Calculated properties

CaFe4Sb12 in Im-3 was studied in DFT-r2SCAN, where its density of states N(E) averaged over approximately EF ± 0.4 eV equals 0.392 states/eV per atom, its spin polarization near the Fermi level equals -80.80 % and its maximum local spin moment equals 0.878 μB.